crystal  space group  case  experimental value  method  remark  result
Cl3PSc2  P4/mmm, no. 123  Se at the P position, 1 of 4 replaced  -  DFT (PBE)  -  a-axis lattice constant 5.257 Å; c lattice constant 5.001 Å; mean distance between the dopant and its 4 nearest neighbours 2.741 Å; per-atom volume change ΔV/V0 1.075 %
Co(110)  Fm-3m, no. 225  film thickness 11.2 Å  -  DFT (PBE)  -  magnetic moment per atom 1.69 μB/atom
Ge7Si(001)  C2/m, no. 12  slab thickness 8.0 Å, H-passivated  -  HSE06@PBE  -  theoretical min. direct gap 1.780 eV
HLi4N(001)  I4_1/a, no. 88  film thickness 4.9 Å  -  DFT (PBEsol)  -  surface formation energy 0.85 J m-2
CuNiZn2  Pmmm, no. 47  neutral Cu antisite on the Ni site, 32-site supercell  -  DFT (PBEsol)  -  density of states within about 0.4 eV of the Fermi energy 0.367 states/eV per atom
wurtzite ZnSe  P63mc  (10-10) surface, 6.9 Å film  ZnSe (F-43m): surface energy 0.6 J/m² ((110) face, fracture energy, fracture experiments)  DFT (PBE)  doubtful: it includes the strain energy of another functional's geometry  surface formation energy 0.26 J m-2
CdTe2Zn(010)  Cm, no. 8  film thickness 4.4 Å  -  DFT (PBE)  -  EA 3.17 eV
GaInS2(100)  Pmn2_1, no. 31  film thickness 3.8 Å  -  WC  -  ionization energy 5.55 eV
P2W(100)  Cmc2_1, no. 36  film thickness 9.5 Å  -  PW91  -  workfunction 4.89 eV
Cd2SSe(11-20)  R3m, no. 160  film thickness 4.3 Å  -  HSE06 hybrid DFT  -  EA 3.55 eV
As4Co3Ni3P2  Cm, no. 8  neutral Ni antisite on the As site (site 3 of 4), 24-atom supercell, referenced to the pure elements  -  MACE-MPA-0 (machine-learned potential)  -  formation energy E_f 1.27 eV
Mo5Nb(100)  P2/m, no. 10  film thickness 11.0 Å  -  DFT (PBEsol)  -  theoretical energy gap 0.00 eV
Fe2PSi(010)  Pmc2_1, no. 26  film thickness 11.8 Å  -  DFT (PBE)  doubtful: it includes the strain energy of another functional's geometry  surface formation energy 3.43 J m-2
Au2Pd(001)  Cmcm, no. 63  film thickness 8.2 Å  -  DFT-LDA  doubtful: it includes the strain energy of another functional's geometry  surface formation energy 1.86 J m-2
Al10CuPt4  I4/mmm, no. 139  neutral vacant Pt site (site 1 of 2), 30-site supercell  -  DFT (PBE)  -  density of states within about 0.4 eV of the Fermi energy 0.380 states/eV per atom
AlO3Y(11-20)  R-3c, no. 167  film thickness 8.0 Å  -  DFT (PBEsol)  -  ionization energy 6.35 eV
N4Nb3Ta  P-6m2, no. 187  neutral Ta antisite on the Nb site (site 2 of 2), 32-atom supercell, referenced to the pure elements  -  DFT (PBEsol)  -  formation energy E_f 0.17 eV
MgO2Zn(11-20)  P3m1, no. 156  film thickness 8.2 Å  -  HSE06+D3(BJ)  -  ionization energy 6.87 eV
CdZnO2  Pmn21  (010) surface, 12.2 Å film  -  PET-OMat-S (machine-learned potential)  -  surface formation energy 1.91 J m-2
AsIn2P(11-20)  R3m, no. 160  film thickness 8.6 Å  -  r2SCAN meta-GGA  -  theoretical energy gap 1.30 eV
2H-Te2W  -  freestanding sheet, layer count 2  -  optB88-vdW  -  ionization energy 4.72 eV
MoSi4Ti(110)  F222, no. 22  film thickness 4.0 Å  -  DFT (PBEsol)  -  density of states within about 0.2 eV of the Fermi energy 0.586 states/eV per atom
GePt8Si3  I4/mmm, no. 139  -  -  DFT (PBE)  doubtful: it includes the strain energy of another functional's geometry  formation energy per atom -0.54 eV per atom
SnSiO4  P-421m  N substituting for O (4-fold site), 12.5% N  -  PBEsol+D3  -  theoretical widest DOS gap near the Fermi level EF 1.474 eV; theoretical HOMO-LUMO gap 0.137 eV